Simulation summary

formula & symmetry & method & remark & energy of formation [eV/atom] \\
\hline
tetragonal MgCo$_2$Al$_3$ & No. 123 & SCAN & doubtful: it includes the strain energy of another functional's geometry & -0.4 \\
rhombohedral SrMgTe$_2$ & No. 166 & r2SCAN meta-GGA & - & -1.5 \\